Calculations on Co2As in I4/mmm with PBEsol yield a G_VRH of 88.36 GPa, an E_Hill of 231.9 GPa, a maximum phonon frequency at Γ (simulation cell) of 330.6 cm^-1, a νH of 0.312, a longitudinal sound speed in the polycrystalline material of 6.153 km s⁻¹ and a speed of sound (shear waves, polycrystal) of 3.215 km s⁻¹. With PBEsol, we obtain for Au12In3Sb in Fmm2 an average DOS within approximately ±0.4 eV of the Fermi level of 0.304 states/eV per atom. Calculations on Bi2Se2Te in R3m with PET-OMAD-S+D3(BJ) (machine-learned potential) yield a K0 of 46 GPa. With LDA, we obtain for TiNi5 in Cmmm an average DOS within approximately ±0.2 eV of the Fermi level of 1.026 states/eV per atom. Calculations on AlSH in P-6m2 with WC yield an average DOS within approximately ±0.2 eV of the Fermi level of 0.164 states/eV per atom and an average vF of 7.593 10⁵ m/s. Calculations on ordered InAs0.375Sb0.625 in C222 with r²SCAN yield an average DOS within approximately ±0.4 eV of the Fermi level of 0.396 states/eV per atom. Calculations on TiMo2Mn in F-43m with PET-OMat-S (machine-learned potential) yield a K0 of 209 GPa. Calculations on V4IrNi3 in R-3m (at 6 GPa) with MACE-MPA-0 (machine-learned potential) yield an atomic volume of 12.5 Å³/atom. Calculations on ScZr5Co6 in Immm (spins ferromagnetic) with mBEEF yield an average DOS within approximately ±0.4 eV of the Fermi level of 0.491 states/eV per atom, a spin polarization near the Fermi level of 44.91 % and a largest local spin magnetic moment μ_spin of 1.389 Bohr magnetons. Calculations on PbCoF4 in C2/m with DD-r2SCANH yield a largest local spin magnetic moment μ_spin of 2.817 Bohr magnetons. Calculations on Y3TaO7 in Cmcm (+6.75% shear strain between [001] and [100]) with GW (G0W0@r2SCAN) yield a calculated Eg^dir of 5.402 eV. With PBEsol, we obtain for pyrochlore Lu2V2O7 in Fd-3m (at 2 GPa) (remark: doubtful: the average over energy may be far from the value at the Fermi level itself, and can even change the other way) an average DOS within approximately ±0.4 eV of the Fermi level of 0.478 states/eV per atom. With LDA, we obtain for Pd4Al in I4/m an average DOS within approximately ±0.2 eV of the Fermi level of 0.549 states/eV per atom. Calculations on CeNiAlSi3 in Cmcm with PBEsol yield an atomic volume of 15.9 Å³/atom. With SevenNet-0 (machine-learned potential), we obtain for LiRhCo2C in P4/mmm (remark: without LO-TO splitting) a maximum zone-center phonon frequency (no LO-TO splitting) of 641 cm^-1. With PET-OMat-S (machine-learned potential), we obtain for ordered RuNiCuAl0.5Ga0.5 in P4mm a G_VRH of 58.25 GPa, an E_Hill of 157.6 GPa, a second-order elastic constant C11 of 201.5 GPa, a second-order elastic constant C12 of 177.8 GPa, a second-order elastic constant C13 of 154.1 GPa and a second-order elastic constant C33 of 233.1 GPa.